Simulation summary

When SnCu4Pd7 (P-3m1) is calculated with r2SCAN meta-GGA, the mean Bader charge (Pd) is -0.26 e, the mean Bader charge (Cu) is 0.24 e and the mean Bader charge (Sn) is 0.87 e. When Be2PbRb2F8 (R-3m) is calculated with r2SCAN meta-GGA, the mean Bader charge (Rb) is 0.91 e, the mean Bader charge (Pb) is 1.66 e, the mean Bader charge (Be) is 1.78 e and the mean Bader charge (F) is -0.88 e. We ran r2SCAN+rVV10 on Tl4OBr2 (P21/m) and found that its mean Bader charge (Tl) is 0.63 e, its mean Bader charge (O) is -1.17 e and its mean Bader charge (Br) is -0.68 e. We ran r2SCAN meta-GGA on PdNiHf (Amm2) and found that its mean Bader charge (Hf) is 1.65 e, its mean Bader charge (Ni) is -0.63 e and its mean Bader charge (Pd) is -1.02 e. We ran r2SCAN meta-GGA on AgPd6Mn (P4/mmm) and found that its mean Bader charge (Mn) is 0.99 e, its mean Bader charge (Pd) is -0.19 e and its mean Bader charge (Ag) is 0.15 e. When Co3Ni3Te8 (R-3m) is calculated with r2SCAN meta-GGA, the mean Bader charge (Ni) is 0.04 e, the mean Bader charge (Co) is 0.14 e and the mean Bader charge (Te) is -0.07 e. When SrBaBr4 (R-3m) is calculated with r2SCAN+rVV10, the mean Bader charge (Ba) is 1.58 e, the mean Bader charge (Sr) is 1.63 e and the mean Bader charge (Br) is -0.80 e. We ran r2SCAN meta-GGA on high-temperature YB3H12 and found that its mean Bader charge (Y) is 2.16 e, its mean Bader charge (B) is 1.81 e and its mean Bader charge (H) is -0.63 e.